Simulation summary

We ran DFT-PBEsol on a CuInP2S6-type monolayer of CuBiP2S6 at the transition state of uniform polarization reversal (the polar form is taken with its dipole pointing up, doped by two symmetric gates, carriers at 300 K, atoms held fixed) (remark: not checked against measurements) and found that its electronic free energy relative to its polar form with 10×10¹³ holes per cm² is 63.48 meV per 10-atom cell, its electronic free energy relative to its polar form with 3×10¹³ holes per cm² is 123.35 meV per 10-atom cell, its electronic free energy relative to its polar form with 1×10¹³ holes per cm² is 148.47 meV per 10-atom cell, its electronic free energy relative to its polar form with no carriers is 162.61 meV per 10-atom cell, its electronic free energy relative to its polar form with 1×10¹³ electrons per cm² is 155.21 meV per 10-atom cell and its electronic free energy relative to its polar form with 3×10¹³ electrons per cm² is 141.03 meV per 10-atom cell.

When the reaction O-H* + SiH(NMe2)3 → O-SiH(NMe2)2* + HNMe2 (first ligand exchange) on hydroxylated wurtzite ZnO (10-10) with terminal OH, bridging OH and H2O densities of 3.0, 3.0 and 3.0 nm⁻² respectively (lateral cell area of 1.34 nm²) is calculated with RPBE//r2SCAN+rVV10 (remark: not checked against measurements; the by-product is still bonded), the energy change from separated reactants to products still adsorbed on the surface is 1.56 eV and the ΔE_des of the gaseous product is -1.33 eV.